[PBEsol] WC (tungsten carbide) in P-6m2, WC-type structure, in shear on (11-22) along [-1-123], other stresses relaxed (remark: the same calculation in r2SCAN missed its lab check): ideal shear strength (first peak of the true stress) = 76.7 GPa
[PBEsol] CoSi (cobalt monosilicide) in P213, B20 structure, in shear on (001) along [110], other stresses relaxed (remark: the same calculation in r2SCAN missed its lab check): ideal shear strength (first peak of the true stress) = 22.3 GPa
[RPBE] Mo3Al in Pm-3n, Cr3Si-type structure, in shear on (011) along [100], other stresses relaxed (remark: the same calculation in r2SCAN missed its lab check): ideal shear strength (first peak of the true stress) = 21.9 GPa
[RPBE] BAs (boron arsenide) in F-43m, under a constant hydrostatic pressure of 8 GPa, in shear on (111) along [11-2], other stresses relaxed, stress and strain counted from the hydrostatic state (remark: not checked against measurements; another distortion may set in much earlier): ideal shear strength (first peak of the true stress) = 18.5 GPa, engineering shear strain at the peak stress = 42 %
[HSE06 on r2SCAN geometries] BaTiO3 (barium titanate) in P4mm, tetragonal perovskite structure, in shear on (011) along [100], other stresses relaxed (remark: the same calculation in r2SCAN missed its lab check; in r2SCAN the structure is unstable, or nearly so, even before it's strained; earlier instabilities weren't tested): ideal shear strength (estimated at r2SCAN's peak strain) = 11.8 GPa
[RPBE] Ag in Fm-3m, in shear on (111) along [-1-12], other stresses relaxed (remark: the same calculation in r2SCAN missed its lab check; in r2SCAN an instability sets in before the peak): ideal shear strength (first peak of the true stress) = 3.73 GPa
[RPBE] VAl3 (vanadium trialuminide) in I4/mmm, D022 structure, in shear on (001) along [010], other stresses relaxed (remark: the same calculation in r2SCAN missed its lab check; in r2SCAN an instability sets in before the peak): ideal shear strength (first peak of the true stress) = 15.9 GPa